Computed values

CuAlSTe (Ama2)
functional: DFT-LDA
remark: doubtful: it includes the strain energy of another functional's geometry
ΔHf: -0.49 eV per atom

ordered W0.5Mo0.5SSe (P2/m), 2D form, N = 3 layers
functional: vdW-DF2
remark: doubtful
electron affinity (EA): 4.55 eV

Ba3Be3AsP2H3 (R3)
functional: r2SCAN meta-GGA
average electron effective mass: 0.85 m₀

intermetallic Ti3MoFe2 (P4/mmm)
functional: r2SCAN meta-GGA
cell parameter a: 2.991 Å
cell length c: 9.224 Å
density ρ: 7.069 g/cc
average nearest-neighbor distance: 2.593 Å
average distance d_avg from Mo to the 14 nearest atoms: 2.850 Å

CoAl6Si2 (cobalt aluminum silicide) (P31m), neutral Si vacancy defect, 27-atom simulation cell
functional: r²SCAN+rVV10
density of states within about 0.4 eV of the Fermi energy: 0.308 states/eV per atom

In2Al3GaP4As2 (C2)
functional: DFT-LDA
remark: doubtful: it includes the strain energy of another functional's geometry
ΔHf: -0.41 eV per atom

CaZn2AlSi (calcium zinc aluminum silicide) (I-4m2), (100) surface, d_slab = 10.0 Å
functional: DFT (PBEsol)
density of states within about 0.2 eV of the Fermi energy: 0.402 states/eV per atom

Fe3Co5 (R-3m), neutral B interstitial, 32-atom cell
functional: WC
density of states within about 0.4 eV of the Fermi energy: 0.966 states/eV per atom
spin polarisation near the Fermi level: -66.17 %
net spin magnetic moment per cell: 65.75 Bohr magnetons
maximum spin magnetic moment on a single atom: 2.763 Bohr magnetons